Calculated properties

Compound & Symmetry & Case & Theory & Remark & Result \\
\hline
Ag-Cu-Sn compound Ag$_{2}$CuSn & P3m1 & - & GGA-PBE & doubtful & mean Fermi velocity ⟨v$_{F}$⟩ 9.663 10⁵ m/s \\
BaPdO$_{2}$ (barium palladium oxide) & P4/mmm & - & GGA-PBE & - & mean Fermi velocity ⟨v$_{F}$⟩ 2.747 10⁵ m/s; modulus of rigidity (Hill average) 51.09 GPa; E$_{Hill}$ 130.2 GPa; C$_{11}$ 205.2 GPa; C$_{12}$ 94.35 GPa; C$_{13}$ 44.49 GPa \\
WMoN$_{2}$ (tungsten molybdenum nitride) & P3m1 & biaxially strained by -1.5% in the (10-10) plane & GGA-PBE & doubtful: the k-mesh, or the interpolation on it, may be too coarse & mean Fermi velocity ⟨v$_{F}$⟩ 3.379 10⁵ m/s \\
CuAl3 & R-3m & - & LDA & doubtful & mean Fermi velocity ⟨v$_{F}$⟩ 10.25 10⁵ m/s \\
YCl (yttrium chloride) & F-43m & - & r2SCAN+rVV10 & - & mean Fermi velocity ⟨v$_{F}$⟩ 2.043 10⁵ m/s; structural energy difference relative to the R-3m form 535.2 meV per atom \\
AuSbSe$_{2}$ & P4mm & - & LDA & - & mean Fermi velocity ⟨v$_{F}$⟩ 9.339 10⁵ m/s \\
Sn & R-3m & - & GGA-PBEsol & doubtful & mean Fermi velocity ⟨v$_{F}$⟩ 14.07 10⁵ m/s \\
B2 IrAl & Pm-3m & - & GGA-PBE & - & mean Fermi velocity ⟨v$_{F}$⟩ 4.759 10⁵ m/s \\
L12 TiPt3 & Pm-3m & - & r²SCAN & - & mean Fermi velocity ⟨v$_{F}$⟩ 3.066 10⁵ m/s \\
Ag-Ga compound AgGa & R-3m & - & GGA-PBEsol & doubtful & mean Fermi velocity ⟨v$_{F}$⟩ 10.76 10⁵ m/s \\
In2NP & P-6m2 & - & rVV10 & - & mean Fermi velocity ⟨v$_{F}$⟩ 2.237 10⁵ m/s \\
BaGd & Pm-3m & +2% biaxial strain in the (001) plane & GGA-PBE & - & mean Fermi velocity ⟨v$_{F}$⟩ 1.972 10⁵ m/s; maximum local spin moment 7.133 Bohr magnetons \\
Ag-Cu-Au-Sn compound AgCuAuSn & F-43m & - & r²SCAN & - & mean Fermi velocity ⟨v$_{F}$⟩ 11.21 10⁵ m/s \\
L12 Ni$_{3}$Si & - & - & LDA & - & mean Fermi velocity ⟨v$_{F}$⟩ 1.726 10⁵ m/s \\
NaSb (sodium antimonide) & P4/mmm & - & GGA-PBEsol & - & mean Fermi velocity ⟨v$_{F}$⟩ 10.78 10⁵ m/s \\
PtCdSeTe & P4/mmm & - & GGA-PBEsol & doubtful & mean Fermi velocity ⟨v$_{F}$⟩ 9.009 10⁵ m/s \\